DFT results

| compound | symmetry | system | functional | remark | result |
|---|---|---|---|---|---|
| IrNi3Sc2 | R-3m | (10-11) face, no spin | DFT (r2SCAN) | - | surface energy 2.2 J/m2 |
| PtNi4 | Imma | - | DFT (r2SCAN) | - | net moment 0.7 μB/atom |
| CaMnTi2O6 | R3 | - | r²SCAN+U | - | bulk modulus 160 GPa |
| Hg2CdSe2S | Cm | - | r²SCAN+rVV10 | - | bulk modulus 56 GPa |
| BaTi4(PO4)6 | R-3 | - | hybrid DFT (HSE06) | - | volume 13 Å³/atom |
| InNaO2 | R-3m | - | DFT (r2SCAN) | - | volume 12 Å³/atom |
| In5PdPr | P4/mmm | (112) face | DFT (r2SCAN) | on (112), S next to Pr, H to In and Pr | barrier to splitting adsorbed H2S in r2SCAN 0.43 eV; transition-state energy for splitting H2S in r2SCAN -0.163 eV |
| CuBaSb2 | P4/nmm | - | r²SCAN+rVV10 | - | energy of formation -0.6 eV/atom |